amorphous In-Ga-Zn oxide (In:Ga:Zn = 2:1:2), O atom (bonded to 3 In and 1 Ga at 1.91 to 2.21 Å), defect-free, quenched sample 7
functional: LAK on r2SCAN geometries
remark: such values missed their lab check; a learned potential made the glass
¹⁷O QCC (C_Q): 1.00 MHz

tungsten(IV) sulfide (WS2), primary knock-on tungsten atom, 2H, bonded to 6 S, 150-atom periodic cell, 0 K, lattice optimised with r2SCAN+rVV10, four-index PKA direction [0.69 0.31 -1 -0.51], 31° from the closest bond, path 1.2 Å from the S atom lying 2.1 Å ahead, E_R = 17.2 eV (single run)
functional: r2SCAN
remark: not checked against measurements
highest potential energy of any trajectory frame, referenced to the ideal crystal: 14.42 eV